Computed values

## w-BN (P6_3mc)
HSEsol results
calculated E_gap: 6.39 eV
experimental value: BN (phase not stated): band gap 6.0 eV (indirect)

## NiPtFe2 (Pmmm)
LAK results
calculated E_gap: 0.00 eV